First-principles data

compound	space group	system	method	remark	result
reaction MoH2Cp2* → MoH2(cyclo[CCHCHCHCH])(Cp)* + H* on Mo(110) precovered with 10.3 CO per nm²	-	cell cross-section 1.75 nm^2	rev-vdW-DF2	this method missed its lab check on clean surfaces' barriers; the barrier may be far too high, as the path may not begin at the reactant's lowest pose	transition-state energy relative to that on the clean surface, both referenced to the gas phase 2.65 eV
(101) surface of α-cristobalite SiO2 with 4.9 Q³ silanols per nm²	-	reaction O-SiH2(NHtBu)* + N2O → O-SiH(NHtBu)(OH)* + N2 (oxidant's insertion; following O-H* + SiH2(NHtBu)2 → O-SiH2(NHtBu)* + tBuNH2; the grafted Si is bonded to one O of the surface), slab area 1.63 nm² per cell	r2SCAN+rVV10	not checked against measurements	ΔE_ads of the pre-reaction complex (negative when bound) -0.32 eV; reaction energy with reactants and products at infinite separation -4.23 eV; energy of reaction with all products still adsorbed, relative to the isolated reactants -4.39 eV; gaseous product desorption energy 0.16 eV
Mg at the (11-23)[1-100] symmetric tilt grain boundary in hcp Ru	-	one solute atom per 0.83 nm²	GGA-PBEsol	only its sign in r2SCAN was checked against measurements	ΔW_sep per solute atom (Rice-Wang), solute at the most stable site of either fracture surface, negative for embrittlement -1.34 eV
ordered Hf0.5Zr0.5O2	No. 7	Au(Hf), spin magnetic moments of 1 and 0 μB in charge states 0 and -1, respectively	HISS	such values missed their lab check	reorganisation energy λ for q = 0, starting at the q = -1 equilibrium geometry 1.23 eV; Huang–Rhys factor in charge state 0, starting from the geometry of charge state -1 32; effective vibrational energy ħΩ of the charge 0 state along the 0/-1 configuration coordinate 33 meV; reorganisation energy λ for q = -1, starting at the q = 0 equilibrium geometry 1.26 eV; Huang–Rhys factor in charge state -1, starting from the geometry of charge state 0 40; effective vibrational energy ħΩ of the charge -1 state along the 0/-1 configuration coordinate 27 meV
a-SiO2 (1 OH per 6 Si, Si36O75H6 supercell)	-	reaction Si-O + HBr → Si-Br + H-O of one molecule with one Si-O bond, attack on Si bonded to 4 O, cleaving one typical 1.61 Å bond to O that bridges 2 Si at 170°	rev-vdW-DF2 on r2SCAN+rVV10 geometries	barely checked against measurements; the glass is a bond-switching model; probably about 0.2 eV too low, to judge by coupled cluster on molecules; the attacked bond doesn't fully break; a higher saddle may lie on the way	ΔE‡ (relative to the separated gas molecule and glass) 1.74 eV; activation barrier ΔE‡ referenced to the molecule's most stable precursor state at the bond 1.87 eV
Ta(NtBu)(NEt2)3 adsorbed on bare rutile SnO2(110)	-	adsorbed without dissociation, 0.58/nm²	r2SCAN+rVV10	the gap nearly closes, so it's sensitive to the cell and method	nonlocal dispersion contribution to the adsorption energy -1.43 eV
amorphous In-Ga oxide (In:Ga = 3:1)	-	In atom (bonded to 4 O; 3.60 Å from the defect) at an O vacancy holding one H (charge -1; as H on metal; the missing O was bonded to 3 In and 1 Ga; nearest metals In at 2.1 Å, In at 2.2 Å, Ga at 2.5 Å, In at 2.7 Å and In at 3.6 Å)	r²SCAN	not checked against measurements; a learned potential made the glass; it may ionize in a larger cell; metals trap two of the electrons, and in HSE06 such forms are almost never as stable as charge +1; without the cell's charged background, about 0.2 eV higher per unit of positive charge; with the core hole its sign may differ	In 1s binding energy shift in the initial-state approximation, relative to the In mean in the pristine film 0.18 eV; initial-state In 1s core-level binding energy shift relative to the same atom in the defect-free structure -0.07 eV
silicon (001) (clean, 2x1 reconstruction)	-	band of the As-H stretch of AsH2 bonded to Ge (the lower in wavenumber of 2 such; one mode per cell) at the reacting site after the step AsH3(g) → AsH2* + H* (at neighbouring atoms of two dimers in one row (bare Ge and bare Ge)), supercell cross-section 2.4 nm²	r2SCAN+rVV10	not checked against measurements; the product may have lower forms	IR band intensity per simulation cell (electric field along the surface normal) 1.1 km/mol
tetragonal TiAl	No. 123	L1_0, uniaxial tensile stress along [101] with the remaining stress components relaxed to zero	r²SCAN	run without spin, though a magnetic state lies lower at the highest stress	minimum Ti–Al distance at maximum stress among atoms that are neighbors in the unstrained crystal 2.85 Å; max. Ti-Al interatomic distance at max. stress (zero-strain neighbor list) 3.23 Å; shortest Ti–Ti bond length at peak stress among bonds present in the unstrained crystal 2.8 Å; length of the longest original Ti–Ti bond at the stress maximum 2.80 Å; shortest Al–Al bond length at peak stress among bonds present in the unstrained crystal 2.8 Å; length of the longest original Al–Al bond at the stress maximum 2.80 Å
zinc-blende InP	F-43m	Cd on In's site next to N on P's site, charge -1, C3v symmetry, local vibrational mode: the 2nd highest of 2	PBEsol at r2SCAN's lattice	-	harmonic wavenumber for a supercell of 64 lattice sites with single-k-point sampling 384 cm-1
gaseous MnCp(CO)(OH2)	-	name: aqua(carbonyl)(cyclopentadienyl)manganese	ωB97M-V//ωB97X-D3(BJ)	a ground state's spin is unsure	Eel(S = 1) − Eel(S = 2) 0.07 eV
monoclinic HfO2	No. 14	nearest-neighbor Sc(Hf)–Cu(i) pair, net magnetization 0 μB (q = 0), 1 μB (q = -1), metastable geometry for q = 0	DD-r2SCAN	one charge is never the lowest (negative U); the host also self-traps holes; such values missed their lab check	0 K emission peak width (FWHM) for capture of a VBM hole by the -1 charge state 0.55 eV
interfacial W in the Rh(111)/Ta-TaN(0001) coincidence interface (Ta-terminated TaN, WC structure type)	-	area per solute 1.00 nm², supercell with 16:13 surface cells, rotation angle 13.9°, in-plane strains in TaN of 1.5% and 1.5%	RPBE	the same calculation in r2SCAN missed its lab check; an idealized interface, with no sites tried inside the TaN; the conductor would break within itself first	effect of solute on work of separation, per solute atom, Rice-Wang (positive = cohesion-enhancing, negative = embrittling), TaN-side fracture surface carrying the solute 2.24 eV
cubic ordered AlSb0.75As0.25	No. 215	Ti(i), atomically ordered alloy	r2SCAN+rVV10 with HSE06 band edges	a lower state may be missing; such peaks were too low in GaN	emission peak energy for radiative electron capture in charge state +2 0.95 eV
the reaction MoCl* → Mo* + Cl* on Si-terminated Mo3Si(110) precovered with 5.9 O per nm²	-	1.35 nm² cell	harmonic transition-state theory on RPBE//rev-vdW-DF2	the layer rearranges into a higher form than its reference, and a lower one may exist; the barrier may be too high, as the path starts above the reactants' lowest state	log₁₀(k_−1/s⁻¹), reverse step, per site with θ = 1 for each reacting adsorbate, T = 300 °C 9.6
bare CoSi2(111), ending in a Si-Co-Si trilayer	-	ordered monolayer of the thiol C6H6S (R-SH → RS* + ½ H2, R = phenyl), 3.28 molecules per nm², 2 per cell	BEEF-vdW on rev-vdW-DF2 geometries	this kind of calculation missed its lab check; such changes were mostly too negative	work function change upon coating -1.43 eV